Computed values

B<sub>2</sub>H<sub>6</sub> over chlorinated rutile TiO<sub>2</sub>(110) bearing Cl at 2.6 nm⁻² in terminal and 2.6 nm⁻² in bridging sites, coverage 0.87 per nm², intact by r2SCAN+rVV10 (remark: at best metastable, as a reacted form is lower in r2SCAN+rVV10) -> shortest bond from adsorbate H to surface Ti 2.19 Å, maximum adsorption-induced B–H bond length change 0.010 Å